PBEsol run on Sc2Rh4ZnAl (space group R-3m), in the Sc2Rh4ZnSn lattice finished: bulk elastic modulus = 140 GPa
optB86b-vdW run on Sr3SnSe (space group Pm-3m) finished: bulk elastic modulus = 30 GPa
rVV10 run on HfNi2Zn (space group P4/mmm) finished: bulk elastic modulus = 139 GPa
r2SCAN run on Mg2Y3Sn (space group P-3m1), on the lattice of Mg2Y3Al finished: bulk elastic modulus = 59 GPa
MACE-MPA-0 (machine-learned potential) run on Sc3In5 (space group Cmmm) finished: bulk elastic modulus = 56 GPa
PBEsol run on Na2YSbTe4 (space group P2/m) finished: bulk elastic modulus = 31 GPa
PBEsol run on BeZn2Se2Te (space group P3m1) finished: bulk elastic modulus = 64 GPa
vdW-DF-cx run on Rb2MgCdF6 (space group Fm-3m) finished: bulk elastic modulus = 62 GPa
PBEsol run on CaSbO3 (space group C2/m), in the SrSbO3 lattice finished: bulk elastic modulus = 107 GPa
PET-OMat-S (machine-learned potential) run on Mg2IrCuO6 (space group R3) finished: bulk elastic modulus = 140 GPa
PET-MAD-S 1.6 (machine-learned potential) run on Na5H4F (space group R-3m) finished: bulk elastic modulus = 24 GPa
LDA run on Fe9Co2Ni (space group P4/mmm) finished: bulk elastic modulus = 231 GPa